Calculated properties

crystal; symmetry; system; method; remark; result
MoTi₄HfSi₄; P4/m; -2.4% strain applied along the [110] axis; r2SCAN meta-GGA; -; theoretical band gap 0.00 eV
Bi₂FeNb₆; P6̄2m; -; r2SCAN meta-GGA; -; "unit cell dimension a 7.524 Å; cell length c 3.473 Å; ρ_calc 10.05 g cm⁻³; avg. NN distance rNN 2.705 Å"
Ga₂Gd; P6/mmm; +3% strain applied along the [11̄00] axis; r2SCAN meta-GGA; -; theoretical band gap 0.00 eV
Zn₂Mg₂SiGeO₈; Cm; at a pressure of 16 GPa; GGA-PBEsol; -; volume 9.8 Å3/atom
FeCo2Ir2ZnGa2; P4mm; -; PBEsol+DMFT; -; "largest long-lived d-shell local moment in the paramagnetic state 2.698 μ_B; maximum equal-time d-shell moment 2.881 μ_B"
tetragonal PbTiO3; P4mm; -; HSE06 hybrid DFT; doubtful; conduction-band effective mass 1.02 m₀
Cu₄Ag₃; I4/mmm; (001) in-plane biaxial strain of -3%; r2SCAN meta-GGA; -; volume 13.9 Å3/atom
Ti₇Sb; I4/mmm; -; GGA-PBEsol; -; volume 17.0 Å3/atom
Rb2MgPo2; Ibam; -; HSE06 hybrid DFT; -; theoretical lowest direct bandgap 2.332 eV
PtCePO; P4/nmm; at a pressure of 16 GPa; r2SCAN meta-GGA; -; theoretical band gap 0.00 eV
PdHF₆; C2/m; (001) in-plane biaxial strain of +1.5%; rev-vdW-DF2; doubtful: the average over energy may be far from the value at the Fermi level itself, and can even change the other way; average DOS within approximately ±0.2 eV of the Fermi level 0.809 states/eV per atom
CS2; P42/mnm; at 1.5 GPa; TASK; doubtful; hole eff. mass (directional harmonic avg.) 0.885 m₀
C₃H₂₀N₄O₁₀; Fmm2; at a pressure of 1 GPa; vdW-DF3-opt2; -; conduction-band effective mass 0.66 m₀
MnSr₂CdO₅; Immm; -; r2SCAN meta-GGA; not the ground state; conduction-band effective mass 0.42 m₀
HgB₂C₈N₈; P3̄m1; at a pressure of 0.5 GPa; r2SCAN+rVV10; -; conduction-band effective mass 1.30 m₀
Rb₂GeBr₃Cl₂I; P1; Cm ordering, 40% unlike pairs; PBE0; doubtful: it includes the strain energy of another functional's geometry; energy measured from that of the Cm ordering with an unlike-pair fraction of 60% 4.229 meV/atom
ZrTeSe₄; C2/m; -; rev-vdW-DF2; -; lowest zone-center optical phonon frequency (negative if imaginary) 34.34 cm⁻¹
TiCdBaSe₄; P2₁/m; +2% equibiaxial strain in (100), other strain components zero; EV93; -; theoretical lowest direct bandgap 1.738 eV
C₂N₂S; Pbca; +3% equibiaxial strain in (100), other strain components zero; r2SCAN+D3(BJ); -; theoretical band gap 4.11 eV
Cu2HgSnSe2Te2; P1; P1 order with 50% unlike pairs; DFT-LDA; -; average DOS within approximately ±0.4 eV of the Fermi level 0.303 states/eV per atom
La2GaO2; I4/mmm; -; MACE-MPA-0 (machine-learned potential); -; bulk modulus K 49 GPa
Sr3PbS4; P4/mmm; -; mBEEF; -; theoretical band gap 1.84 eV
Pt3Fe4; R3; -; PET-OMat-S (machine-learned potential); -; "elastic tensor component C44 47.52 GPa; Hill-averaged Poisson ratio 0.351; longitudinal wave speed cL in a polycrystal 4.156 km/s; transverse wave speed cT in a polycrystalline solid 1.991 km/s; θD from elastic constants 278.2 K"
BiTeF; P6₃mc; -; rev-vdW-DF2; -; conduction-band effective mass 0.27 m₀
Ni6AgAu; P4/mmm; no spin; GGA-PBEsol; -; "unit cell dimension a 3.631 Å; cell length c 7.256 Å; ρ_calc 11.41 g cm⁻³; avg. NN distance rNN 2.564 Å"
Cr₃Ti₅C₂N₂; C2; same cell size and shape as Ti₅Mo₃C₂N₂; PBEsol+DMFT; -; "largest long-lived d-shell local moment in the paramagnetic state 1.497 μ_B; maximum equal-time d-shell moment 2.515 μ_B; quasi-particle mass in units of the bare band mass 2.126"
CuNCO; Cm; -; WC; -; theoretical band gap 2.30 eV
Pd₅Y₂Si₂; P4/mmm; -; SevenNet-l3i5 (machine-learned potential); -; bulk modulus K 129 GPa
HgCd₂MgSe₄; P3m1; -; HSE06 hybrid DFT; -; volume 28.5 Å3/atom
VOCl (vanadium(III) oxychloride); -; 2D slab, in-plane εxx = εyy = +4.8%; GGA-PBEsol; -; theoretical band gap 0.00 eV
KHS (potassium hydrosulfide); Pmm2; -; rSCAN; -; conduction-band effective mass 0.48 m₀
TiVMoN3; P3m1; -; MACE-MPA-0 (machine-learned potential); -; "elastic tensor component C44 132.6 GPa; Hill-averaged Poisson ratio 0.320; longitudinal wave speed cL in a polycrystal 7.598 km/s; transverse wave speed cT in a polycrystalline solid 3.910 km/s; θD from elastic constants 614.0 K"